Calculated properties

Au2Se (I41/amd), nonmagnetic calculation | r2SCAN+rVV10 | ΔHf -0.01 eV per atom
Ba3Ni2O5 (Cmme) | r2SCAN+U | ΔHf -2.12 eV per atom
MgCoCuZn2As3 (R-3m) | r2SCAN+rVV10 | ΔHf -0.21 eV per atom
PbTiO2 (Pca21) | r2SCAN+U+rVV10 | ΔHf -2.41 eV per atom
BaGa2GeTe5 (P-1) | r2SCAN+rVV10 | ΔHf -0.70 eV per atom
Ba2CuNiMn2N3 (Immm) | r2SCAN meta-GGA | ΔHf -0.39 eV per atom
I5VY (P2/c) | r2SCAN+U+rVV10 | ΔHf -1.25 eV per atom
NiScRhO5 (Pbam) | r2SCAN+U | ΔHf -1.83 eV per atom
AlInO5Sn (P2/m) | r2SCAN+rVV10 | ΔHf -2.33 eV per atom
Sc2ZrCo (Cmcm) | r2SCAN meta-GGA | ΔHf -0.12 eV per atom
As2O5Zr (C2/m) | r2SCAN+rVV10 | ΔHf -2.13 eV per atom
Al2Mo4O9 (P-3c1) | r2SCAN+U | ΔHf -2.38 eV per atom
Cr5Ge (P-3m1) | r2SCAN meta-GGA | ΔHf 0.02 eV per atom
Bi4NiY2 (P-4m2) | r2SCAN+rVV10 | ΔHf -0.63 eV per atom
In2MoO3 (P-1) | r2SCAN meta-GGA | ΔHf -1.46 eV per atom
B5C2 (Pnma) | r2SCAN meta-GGA | ΔHf -0.04 eV per atom